Computed values

- orthorhombic SnGe2 [Imma], (100) surface plane, 8.4-Å-thick slab passivated with hydrogen: r2SCAN meta-GGA calculated Eg^dir 1.206 eV
- monoclinic Pb5SSe3Te [Cm], (010) surface plane, 6.5 Å thick layer: DFT-LDA ionization potential 4.9 eV